Simulation summary

r²SCAN run on Co2As (Fm-3m) finished: partial DOS of Co 3d states at EF per eV and Co atom = 0.64, partial DOS of As 4s states at EF per eV and As atom = 0.023, partial DOS of As 4p states at EF per eV and As atom = 0.12
r²SCAN+rVV10 run on Cs3KPu2Br9 (C2/m) finished: ΔEf = -1.99 eV/atom
r²SCAN+rVV10 run on ordered Ca4Sb0.5As2.5 (I-4) finished: bulk modulus K = 49 GPa
r²SCAN+rVV10 run on C16H10F6N2O2Pd (P-1) finished: H–C nearest-neighbor distance = 1.08 Å, C–O nearest-neighbor distance = 1.29 Å, C–F nearest-neighbor distance = 1.34 Å, N–C nearest-neighbor distance = 1.35 Å, Pd–O nearest-neighbor distance = 1.99 Å